Calculated properties

r2SCAN gives monoclinic Cr2RuRh [Cm, no. 8] a magnetic moment per atom of 0.04 μB/atom.
r²SCAN+rVV10 predicts that C14H16N2O5S [P-1] has a splitting of the top two valence bands of 0.09 eV.
r²SCAN+rVV10 gives RbNaCaCl4 [Imma] an electron mass parallel to the c-axis of 0.50 mₑ, an electron mass parallel to the a-axis of 0.50 mₑ and a b-axis electron effective mass of 0.52 mₑ.
r²SCAN+rVV10 gives CsLuUS5 [Cmcm] an energy offset ΔE to the next same-spin valence band of 0.01 eV.
r2SCAN predicts that tetragonal W2Mn2Fe2GaAl [P-4m2, no. 115] has a heat of formation of -0.03 eV per atom.
r2SCAN predicts that FeCo10B3 [Fm-3m] has a saturation magnetization of 1.47 T and a Fermi-level spin polarization of -68 %.
r2SCAN predicts that SrRh2Ir3 [P6/mmm] has a density of states at the Fermi level with spin-orbit coupling of 1.23 per eV per atom.
r²SCAN+rVV10 shifted to the HSE06 gap gives monoclinic K2Tb2ZrS6 [C2/m, no. 12] (remark: 4f levels left out) an energy at which direct absorption first reaches 1 per micrometre of 3.44 eV, a computed blueshift of the absorption onset from the bandgap of 0.67 eV, an energy at which direct absorption first reaches 10 per micrometre of 3.56 eV, an α_dir(589 nm) of 0.00 per μm and a maximum theoretical PV efficiency for a 0.5-micrometer-thick absorber (direct absorption only) of 1.4 %.
r²SCAN + SOC predicts that Tl2In2SnCl6 [C2/m] has a VB spin splitting of 0.00 meV, a valence-band spin-splitting coefficient α of 0.00 eV Å, a conduction-band spin splitting of 0.00 meV and a linear spin-splitting coefficient of the conduction band of 0.00 eV Å.
r2SCAN predicts that tetragonal LaAlSn2 [P4/mmm, no. 123] has a La-site V_zz of 0.45 ×10²¹ V/m², a (V_xx − V_yy)/V_zz at the La site of 0.00, a magnitude of e²qQ/h at the La site of 2.27 MHz, a highest nuclear quadrupole resonance frequency of lanthanum of 0.486 MHz, an Al-site V_zz of 1.93 ×10²¹ V/m² and a (V_xx − V_yy)/V_zz at the Al site of 0.00.
r²SCAN+rVV10 predicts that monoclinic Na2LaPaSe4 [P2/m, no. 10] has an absolute local spin moment on Pa including SOC of 1.25 μ_B.
r2SCAN gives TiMnCoGa [F-43m] a shortest Mn–Ga distance of 2.60 Å, a shortest Ti–Co distance of 2.60 Å and a shortest Ti–Mn distance of 2.60 Å.
r2SCAN predicts that monoclinic YSc3Zr2N6 [C2/m, no. 12] has a mean atoms-in-molecules (AIM) charge on Y of 1.86 e, a mean atoms-in-molecules (AIM) charge on Sc of 1.82 e, a mean atoms-in-molecules (AIM) charge on Zr of 2.13 e and a mean atoms-in-molecules (AIM) charge on N of -1.93 e.
r2SCAN predicts that triclinic Pd4Sb [P-1, no. 2] has a mean atoms-in-molecules (AIM) basin volume for Pd of 16.0 Å3 and a mean atoms-in-molecules (AIM) basin volume for Sb of 16.5 Å3.
r2SCAN predicts that TiNiSi-type MnCoGe has a shortest Co–Ge distance of 2.30 Å and a shortest Mn–Ge distance of 2.60 Å.
r²SCAN+U predicts that CaFe2(PO4)2 [C2/c] has a saturation magnetization of 0.29 T.
r²SCAN+U gives triclinic NdVO3 [P-1, no. 2] a bulk modulus K of 186 GPa.
r2SCAN gives rhombohedral FeCuZn2 [R-3m, no. 166] a Fe-site V_zz of 3.81 ×10²¹ V/m², a (V_xx − V_yy)/V_zz at the Fe site of 0.00, a Cu-site V_zz of 2.07 ×10²¹ V/m², a (V_xx − V_yy)/V_zz at the Cu site of 0.00, a magnitude of e²qQ/h at the Cu site of 11.0 MHz and a highest nuclear quadrupole resonance frequency of copper of 5.50 MHz.
r2SCAN predicts that tetragonal BaPt4Ge4 [I4/m, no. 87] has an interband contribution to ε_2 at 3 eV of 14 and an interband contribution to ε_2 at 5 eV of 8.5.
r2SCAN predicts that Sb-121 Mossbauer data on tetragonal Zr2Pd2GaSb [I-42d, no. 122] has a Sb Mössbauer shift δ (w.r.t. InSb) of 2.22 mm/s, a Sb quadrupole coupling constant of -0.90 mm/s, a Sb-site V_zz of 2.05 ×10²¹ V/m² and a (V_xx − V_yy)/V_zz at the Sb site of 0.00.
r2SCAN predicts that K2RaTa2O7 [I4/mmm] has a mean atoms-in-molecules (AIM) basin volume for K of 19.2 Å3, a mean atoms-in-molecules (AIM) basin volume for Ra of 22.6 Å3, a mean atoms-in-molecules (AIM) basin volume for Ta of 9.2 Å3 and a mean atoms-in-molecules (AIM) basin volume for O of 14.3 Å3.
HSE06 predicts that monoclinic Gd3Am2O10 [C2/m, no. 12] has a computed band gap in one spin channel of 4.87 eV.
r²SCAN+rVV10 predicts that monoclinic Cs6H2ClF3 [C2/m, no. 12] has a shortest Cs–F distance of 2.93 Å, a shortest Cs–H distance of 3.15 Å and a shortest Cs–Cl distance of 3.32 Å.
r2SCAN gives orthorhombic LaSbS3 [Pnma, no. 62] an n-type DOS effective mass of 1.2 mₑ, an effective density of states for electrons at T = 300 K of 3.3e+19 cm^-3, a ΔE to next CB of 0.00 eV, a m_h of 1.0 mₑ, a density of states effective mass of holes of 1.8 mₑ and an effective density of states in the valence band at 300 K of 6.3e+19 cm^-3.
r2SCAN gives hexagonal LiTlCrO4 [P63, no. 173] a band gap pressure coefficient of -83.7 meV/GPa, a computed slope of E_g versus the natural logarithm of volume of 2.64 eV, a computed change in the smallest direct energy gap per unit volumetric strain of 1.42 eV and a bulk modulus (K) of 31.5 GPa.
r2SCAN gives orthorhombic HfPd6Cu5 [Cmmm, no. 65] a ratio of absorption cross-section to particle volume for a small sphere suspended in water at wavelengths of 400 to 700 nm of 14 μm²/μm³ and a ratio of absorption cross-section to particle volume for a small sphere suspended in water at wavelengths of 700 to 1350 nm of 5.0 μm²/μm³.
r2SCAN gives Tutton salt Rb2Mg(SeO4)2·6H2O an E_hull of 0.0 meV per atom, an E_coh of 3.74 eV per atom and a crystal density of 2.71 g/cm³.
r2SCAN predicts that monoclinic Ag2Mn2AlS6 [C2/m, no. 12] (remark: metallic, and in good metals electrons carry most of the heat) has a K/G of 2.71, a longitudinal wave velocity of 4.49 km s⁻¹, a transverse sound velocity of 2.23 km s⁻¹, an average speed of sound of 2.50 km s⁻¹, a T_D of 282 K and a lower limit of lattice thermal conductivity of 0.71 W m⁻¹ K⁻¹.
r2SCAN predicts that tetragonal TiV2Mo [P4/mmm, no. 123] has a mean atoms-in-molecules (AIM) charge on Ti of 0.79 e, a mean atoms-in-molecules (AIM) charge on V of 0.06 e and a mean atoms-in-molecules (AIM) charge on Mo of -0.91 e.
r2SCAN predicts that tetragonal BaCoRhAs2 [I-4m2, no. 119] has a magnitude of e²qQ/h at the As site of 3.15 MHz and a highest nuclear quadrupole resonance frequency of arsenic of 1.58 MHz.
r2SCAN gives triclinic KCu2SnF8 [P-1, no. 2] an atomic volume of 14.9 Å^3/atom.
r2SCAN predicts that tetragonal PtZn8 [I4/mmm, no. 139] has a mean atoms-in-molecules (AIM) basin volume for Pt of 20.3 Å3 and a mean atoms-in-molecules (AIM) basin volume for Zn of 13.2 Å3.